Calculated properties

* Ru (P6₃/mmc, hexagonal), unsupported (10-10) film with a thickness of 1.17 nm, made, 10 atomic planes, Ru termination top and bottom with bulk-truncated d_12 = 0.78 Å, ordered O adsorption on the top side, coverage 8.7 atoms/nm², 300 K, I ∥ [1-210]: RPBE on rescaled r²SCAN geometries (remark: not checked against measurements; functionals differ widely on its moments) Sharvin conductance per unit width with E_F shifted by -0.2 eV 17.7 G₀/nm, Sharvin conductance per unit width with E_F shifted by -0.1 eV 17.9 G₀/nm, Sharvin conductance per unit width with E_F shifted by +0.1 eV 19.0 G₀/nm, Sharvin conductance per unit width with E_F shifted by +0.2 eV 19.9 G₀/nm
* Rh (Fm-3m, cubic), unsupported (100) film with a thickness of 1.14 nm, made, 6-layer slab at 300 K, current in the [001] direction: PBEsol on rescaled r²SCAN geometries (remark: not checked against measurements) Sharvin conductance per unit width with E_F shifted by -0.2 eV 28.6 G₀/nm, Sharvin conductance per unit width with E_F shifted by -0.1 eV 29.1 G₀/nm, Sharvin conductance per unit width with E_F shifted by +0.1 eV 27.0 G₀/nm, Sharvin conductance per unit width with E_F shifted by +0.2 eV 28.3 G₀/nm
* Cu (Fm-3m, cubic), unsupported (110) film with a thickness of 4.05 nm, made, 32-layer slab at 300 K, current in the [1-10] direction: DFT-r2SCAN (remark: not checked against measurements) ballistic conductance per unit width 59.5 G₀/nm, Sharvin conductance per unit cross section G_Sh/A 1.14 ×10¹⁵ S/m², area-normalized ballistic conductance relative to bulk 0.970, ratio of electrical conductivity to that of the bulk for a common constant relaxation time 0.928
* Ir (Fm-3m, cubic), unsupported (110) film with a thickness of 1.09 nm, made, slab of 8 atomic layers, ordered H adlayer (9.5 atoms/nm²) on the top surface, 300 K, transport along [1-10]: DFT-r2SCAN (remark: not checked against measurements) Sharvin conductance per unit width with E_F shifted by -0.2 eV 19.1 G₀/nm, Sharvin conductance per unit width with E_F shifted by -0.1 eV 22.0 G₀/nm, Sharvin conductance per unit width with E_F shifted by +0.1 eV 20.8 G₀/nm, Sharvin conductance per unit width with E_F shifted by +0.2 eV 21.9 G₀/nm
* NiSi (Pnma), free-standing 1.79 nm thick (100) film, 28 atomic layers, both faces Si-terminated and cut 0.87 Å above the next Ni layer, 300 K, current along [001]: PBEsol on rescaled r²SCAN geometries (remark: not checked against measurements) Sharvin conductance per unit width with E_F shifted by -0.2 eV 7.25 G₀/nm, Sharvin conductance per unit width with E_F shifted by -0.1 eV 8.20 G₀/nm, Sharvin conductance per unit width with E_F shifted by +0.1 eV 8.49 G₀/nm, Sharvin conductance per unit width with E_F shifted by +0.2 eV 7.92 G₀/nm
* CoAl (Pm-3m, cubic), unsupported (110) film with a thickness of 1 nm, made, 5-layer slab at 300 K, current in the [1-10] direction: DFT-PBEsol (remark: not checked against measurements) ballistic conductance per unit width 6.11 G₀/nm, Sharvin conductance per unit cross section G_Sh/A 0.475 ×10¹⁵ S/m², area-normalized ballistic conductance relative to bulk 1.09, ratio of electrical conductivity to that of the bulk for a common constant relaxation time 0.858
* MoSi₂ (I4/mmm, tetragonal), unsupported (110) film with a thickness of 0.68 nm, made, slab of 3 atomic layers, ordered H adlayer (5.6 atoms/nm²) on the top surface, 300 K, transport along [1-1-1]: RPBE on rescaled r²SCAN geometries (remark: not checked against measurements) Sharvin conductance per unit width with E_F shifted by -0.2 eV 6.69 G₀/nm, Sharvin conductance per unit width with E_F shifted by -0.1 eV 4.31 G₀/nm, Sharvin conductance per unit width with E_F shifted by +0.1 eV 3.89 G₀/nm, Sharvin conductance per unit width with E_F shifted by +0.2 eV 4.58 G₀/nm
* CuAl₂ (I4/mcm, tetragonal), unsupported (110) film with a thickness of 3.11 nm, made, 29 atomic layers, symmetric Al termination, as-cut d_12 = 1.35 Å to the subsurface Al layer, T = 300 K, I ∥ [001]: DFT-r2SCAN (remark: not checked against measurements) ballistic conductance per unit width 35.3 G₀/nm, Sharvin conductance per unit cross section G_Sh/A 0.880 ×10¹⁵ S/m², area-normalized ballistic conductance relative to bulk 0.790, ratio of electrical conductivity to that of the bulk for a common constant relaxation time 0.657
* NiAl (Pm-3m), free-standing 1.29 nm thick (100) film, 9 atomic layers, both faces Al-terminated, 300 K, current along [011]: PBEsol on rescaled r²SCAN geometries (remark: not checked against measurements) ballistic conductance per unit width 16.1 G₀/nm, Sharvin conductance per unit cross section G_Sh/A 0.970 ×10¹⁵ S/m², area-normalized ballistic conductance relative to bulk 0.941, ratio of electrical conductivity to that of the bulk for a common constant relaxation time 0.942
* Mo (Im-3m), free-standing 1.12 nm thick (110) film, 5 atomic layers, with 7.1 N atoms/nm² adsorbed in an ordered layer on the top face, 300 K, current along [1-1-1]: PBEsol on rescaled r²SCAN geometries (remark: not checked against measurements) Sharvin conductance per unit width with E_F shifted by -0.2 eV 15.2 G₀/nm, Sharvin conductance per unit width with E_F shifted by -0.1 eV 15.3 G₀/nm, Sharvin conductance per unit width with E_F shifted by +0.1 eV 13.8 G₀/nm, Sharvin conductance per unit width with E_F shifted by +0.2 eV 14.7 G₀/nm
* MoP (P-6m2, hexagonal), unsupported (10-10) film with a thickness of 0.84 nm, made, 6 atomic layers thick, different top and bottom surfaces, ordered adsorption of F (9.7 atoms/nm²) on the P-terminated top only, conduction along [1-210] at 300 K: DFT-r2SCAN (remark: not checked against measurements) ballistic conductance per unit width 7.33 G₀/nm, Sharvin conductance per unit cross section G_Sh/A 0.675 ×10¹⁵ S/m², area-normalized ballistic conductance relative to bulk 1.13, ratio of electrical conductivity to that of the bulk for a common constant relaxation time 0.701, fraction of the adsorbate-free film's ballistic conductance along the same lattice direction 0.953
* RuAl (Pm-3m, cubic), unsupported (110) film with a thickness of 1.9 nm, made, slab of 9 atomic layers, ordered H adlayer (7.9 atoms/nm²) on the top surface, 300 K, transport along [001]: DFT-r2SCAN (remark: not checked against measurements; a slightly lower magnetic state may exist) ballistic conductance per unit width 27.5 G₀/nm, Sharvin conductance per unit cross section G_Sh/A 1.12 ×10¹⁵ S/m², area-normalized ballistic conductance relative to bulk 0.885, ratio of electrical conductivity to that of the bulk for a common constant relaxation time 0.703
* TiN (Fm-3m, cubic), unsupported (100) film with a thickness of 0.64 nm, made, slab of 3 atomic layers, ordered N adlayer (5.6 atoms/nm²) on the top surface, 300 K, transport along [011]: DFT-r2SCAN (remark: not checked against measurements; the adsorbed layer is unstable against desorbing as molecules) Sharvin conductance per unit width with E_F shifted by -0.2 eV 5.93 G₀/nm, Sharvin conductance per unit width with E_F shifted by -0.1 eV 7.08 G₀/nm, Sharvin conductance per unit width with E_F shifted by +0.1 eV 7.44 G₀/nm, Sharvin conductance per unit width with E_F shifted by +0.2 eV 8.44 G₀/nm